{"formula": "Ti4VGe3", "sg": "I4/mcm", "xc": "r²SCAN", "bulk modulus K [GPa]": 145}
{"formula": "Cu2CdSiS4", "sg": "Pmn21, No. 31", "xc": "HSE06+D3", "formation energy [eV/atom]": -0.6}
{"formula": "Sr2LaPt", "sg": "P4/nmm, No. 129", "xc": "the RPA on formation and cohesion (on r2SCAN's orbitals)", "E_f (RPA) [eV/atom]": -0.53}
{"formula": "ThHg3(11-20) surface", "sg": "P63/mmc, No. 194", "xc": "r²SCAN", "work function Φ [eV]": 4.0}